Simulation summary

* a-SiO2 with an OH site density of 4.1 sites/nm², reaction O-H* + Ru(EtCp)(dmpd) → O-Ru(EtCp)* + Hdmpd (Ru(EtCp)(dmpd) = (2,4-dimethylpentadienyl)(ethylcyclopentadienyl)ruthenium) at a full inhibitor layer of (dimethylamino)trimethylsilane (bound by SiMe3(NMe2) + H* → SiC3H9* + C2H7N; 2.8 per nm²), 1.45 nm² cell: optB88-vdW//r2SCAN+rVV10 (remark: not checked against measurements; from a constrained structure, not a true saddle; one patch of a glass that a learned potential made; the slab has a lower form) transition-state energy relative to the separated reactants 1.84 eV, activation barrier from the adsorbed state 2.63 eV, ΔETS, inhibited minus uninhibited surface, each at its best site 2.67 eV